Simulation summary

* CaS2O6, Sc(Ca) defect in a sheet, 1 in every 4 substituted: r2SCAN meta-GGA unit cell dimension a 5.624 Å, thickness between the outermost atoms 2.880 Å, doped-site bond distance d_avg, averaged over the 6 nearest neighbours 2.266 Å, areal strain based on area per atom -1.080 %
* hexagonal Al2Pt3 in P6_3/mmc, (10-10) slab, 9.3 Å thick film: PET-OMat-S (machine-learned potential) surface energy 1.47 J m⁻²
* rhombohedral InRuZr6 in R-3, neutral Va(In) defect, 32-site supercell: optB88-vdW density of states within about 0.4 eV of the Fermi energy 1.051 states/eV per atom
* LiNbO3-type ZnGeO3, Mn(Zn) defect, 1 in every 8 substituted: DFT (PBEsol) computed energy separation between the highest filled and lowest empty states 0.000 eV
* orthorhombic CaLiSb in Pnma, (001) slab, 16.4 Å thick film: DFT (PBEsol) conduction band minimum below the vacuum level 1.87 eV
* orthorhombic Ru4Hf3Ge in Pmmm, As(Ge) defect, 1 in every 4 substituted: HSE06 hybrid DFT (remark: doubtful: it includes the strain energy of another functional's geometry) substitution energy 0.96 eV
* CaZnPH in R-3m: r2SCAN meta-GGA unit cell dimension a 4.008 Å, c 28.67 Å, mass per unit volume 3.434 g/cm3, nearest-neighbor distance averaged over all atoms 2.127 Å, minimum nearest-neighbour distance 1.719 Å
* In4GaTe5 in Immm, (010) surface, 12.3 Å film: r2SCAN+SOC (remark: doubtful) density of states within about 0.2 eV of the Fermi energy 0.310 states/eV per atom
* tetragonal PdCs2H4 in P4_2/mnm, (100) slab, 12.2 Å thick film: WC computed direct band gap 3.167 eV
* monoclinic Ta2TiGe3Si3 in C2: r2SCAN meta-GGA unit cell dimension a 4.841 Å, b-axis lattice constant 8.411 Å, c 6.669 Å, interaxial angle β in the conventional cell 90.15 degrees
* tetragonal RhCaGe3 in I4mm, Zr(Ca) defect, 1 in every 5 substituted: revTPSS (remark: doubtful: it includes the strain energy of another functional's geometry) substitution energy 0.72 eV
* tetragonal SnAg4Sb in P4/mmm, (110) slab, 5.2 Å thick film: DFT (PBEsol) density of states within about 0.2 eV of the Fermi energy 0.448 states/eV per atom
* tetragonal GaRu4Sc5 in P4/mmm, (101) slab, 9.4 Å thick film: HISS density of states within about 0.2 eV of the Fermi energy 0.447 states/eV per atom
* cubic Ti3ZrN in Pm-3m, neutral Va(Zr) defect, 35-site supercell: DFT (PBEsol) density of states within about 0.4 eV of the Fermi energy 0.981 states/eV per atom
* monoclinic CuLi2O2 in C2/m, Ni(Li) defect, 1 in every 12 substituted: PBEsol+U (remark: doubtful: the moment doesn't fit the electron count, so bands are partly filled on this k-mesh) cell spin magnetic moment 5.789 Bohr magnetons, max. atomic spin moment m_s 1.549 Bohr magnetons
* trigonal ordered Cd0.625Zn0.375S in P3m1, neutral Va(Cd) defect (site 4 of 5), vs. pure elements, 48 atoms/cell: DFT (PBEsol) energy of formation 3.77 eV
* SrLaAg2Ge2 in P-3m1, neutral La vacancy, 24-atom cell: HSE06 hybrid DFT density of states within about 0.4 eV of the Fermi energy 0.420 states/eV per atom
* cubic Mn2CrSi in Fm-3m, (110) slab, 9.8 Å thick film: DFT (PBEsol) (remark: doubtful) net magnetic moment μ 0.23 μB/atom
* monoclinic ordered Ga0.5Al0.5Cl2 in P2_1/c, O(Cl) defect (site 2 of 4), 1 in every 16 substituted: r2SCAN+rVV10 unit cell dimension a 7.113 Å, b-axis lattice constant 9.353 Å, c 11.91 Å, average nearest-neighbor distance at the doped site 1.752 Å, relative change in volume per atom -1.515 %
* Nb3AlC in Cmcm: DFT (PBEsol) E_f -0.50 eV/atom
* M-type hexaferrite Fe12SrO19, neutral Va(Fe) defect (site 1 of 5), 64-site supercell: DFT (PBEsol) density of states within about 0.4 eV of the Fermi energy 0.729 states/eV per atom, spin polarization ratio near the Fermi energy -70.64 %, cell spin magnetic moment 49.99 Bohr magnetons, max. atomic spin moment m_s 3.228 Bohr magnetons
* BaHfS3 in R-3c, (10-10) surface, 8.1 Å film: DFT (PBEsol) valence band maximum below the vacuum level 6.15 eV
* SrPdAg in Imma: PET-OMat-S (machine-learned potential) compression modulus 62 GPa
* rhombohedral Ag3CuSc4O8 in R-3m: MACE-MPA-0 (machine-learned potential) E_f -2.42 eV/atom
* monoclinic Cu2SbTe3 in Cc, (010) slab, 14.7 Å thick film: DFT (PBEsol) density of states within about 0.2 eV of the Fermi energy 0.486 states/eV per atom
* triclinic SnCoCu4SiS7 in P1: HSE06 hybrid DFT (remark: not the ground state) net magnetic moment μ 0.21 μB/atom
* YGa3 in R-3m, (10-11) surface, 10.4 Å film: WC work function φ 3.64 eV
* tetragonal Ag8Y in I4/mmm: optB86b-vdW density of states within about 0.2 eV of the Fermi energy 0.429 states/eV per atom
* orthorhombic BiMg2PO6 in Cmcm, As(P) defect, 1 in every 4 substituted: DD-r2SCANH computed largest energy gap near the Fermi level 6.473 eV, computed energy separation between the highest filled and lowest empty states 6.473 eV
* A15 IrMo3, Li(Ir) defect, 1 in every 8 substituted: HSE06 hybrid DFT density of states within about 0.4 eV of the Fermi energy 0.821 states/eV per atom
* triclinic CuK6Si2O8 in P-1, P(O) defect (site 4 of 4), 1 in every 16 substituted: r2SCAN meta-GGA (remark: doubtful: two programs disagree under PBEsol) substitution energy 5.52 eV
* tetragonal GaRh2LaGe in I4mm, Zn(Ga) defect, 1 in every 5 substituted: MACE-MPA-0 (machine-learned potential) substitution energy 0.72 eV